{"compound": "LaPd4Al", "space_group": "Cmmm", "method": "r²SCAN", "R(450 nm) [%]": 52, "R(550 nm) [%]": 57, "R(633 nm) [%]": 59, "R(650 nm) [%]": 59}
{"compound": "manganese(II) metaphosphate", "space_group": "#15", "method": "r²SCAN+U", "bulk/shear modulus ratio": 1.94, "longitudinal speed of sound [km/s]": 5.59, "transverse sound velocity [km/s]": 3.09, "average sound velocity [km/s]": 3.44, "TD [K]": 439, "minimum lattice contribution to the thermal conductivity [W/m-K]": 1.2}
{"compound": "KYTiO₄", "space_group": "#57", "method": "HSE06", "calculated min. direct gap [eV]": 4.03, "calculated electronic band gap Eg with SOC included [eV]": 4.03}
{"compound": "C6H12CaO14P2", "space_group": "P-1", "method": "r²SCAN+rVV10", "11 component of the elastic stiffness tensor in Voigt notation [GPa]": 32.9, "12 component of the elastic stiffness tensor in Voigt notation [GPa]": 15.5, "13 component of the elastic stiffness tensor in Voigt notation [GPa]": 19.4, "22 component of the elastic stiffness tensor in Voigt notation [GPa]": 56.0, "23 component of the elastic stiffness tensor in Voigt notation [GPa]": 13.0, "33 component of the elastic stiffness tensor in Voigt notation [GPa]": 25.0}
{"compound": "antiperovskite Ti₃InC", "method": "r²SCAN", "electronic density of states at the Fermi level N(EF) [per eV per atom]": 0.63}
{"compound": "TaVSi", "space_group": "P-62m", "method": "r²SCAN", "heat of formation [eV/atom]": -0.62}
{"compound": "BiCuGe₂O₆", "space_group": "#15", "method": "r²SCAN", "Vzz(Bi) [×10²¹ V/m²]": 9.14, "Bi-site field-gradient asymmetry parameter": 0.58, "magnitude of CQ(Bi) [MHz]": 93.3, "frequency of the uppermost Bi NQR line [MHz]": 15.1, "Vzz(Cu) [×10²¹ V/m²]": -9.26, "Cu-site field-gradient asymmetry parameter": 0.17}
{"compound": "Sc₂Se₂S", "space_group": "#12", "method": "r²SCAN", "E_hull [meV per atom]": 68, "energy of cohesion [eV/atom]": 5.19, "calculated density [g/cc]": 3.92}
{"compound": "Lu₂MnO₂Se₂", "space_group": "#115", "method": "r²SCAN", "Vzz(Lu) [×10²¹ V/m²]": 18.9, "Lu-site field-gradient asymmetry parameter": 0.13, "magnitude of CQ(Lu) [MHz]": 1594, "frequency of the uppermost Lu NQR line [MHz]": 341, "Vzz(Mn) [×10²¹ V/m²]": -2.02, "Mn-site field-gradient asymmetry parameter": 0.00}
{"compound": "Nb₂Ni₂Au", "space_group": "#127", "method": "r²SCAN", "mean Bader effective charge QB of Nb [e]": 1.32, "mean Bader effective charge QB of Ni [e]": -0.81, "mean Bader effective charge QB of Au [e]": -1.02}
{"compound": "CeEuNi₂Sn₄", "space_group": "#38", "method": "r²SCAN", "n(Ce 5d) per atom summed over filled states": 2.2, "normalized first moment of the occupied Ce 5d projected density of states about EF [eV]": -2.30, "n(Ce 4f) per atom summed over filled states": 1.2, "normalized first moment of the occupied Ce 4f projected density of states about EF [eV]": -0.47, "n(Eu 5d) per atom summed over filled states": 1.8, "normalized first moment of the occupied Eu 5d projected density of states about EF [eV]": -2.88}
{"compound": "C₁₈H₁₅BrF₃NO", "space_group": "#1", "method": "HSE06", "calculated min. direct gap [eV]": 4.53, "calculated electronic band gap Eg with SOC included [eV]": 4.53}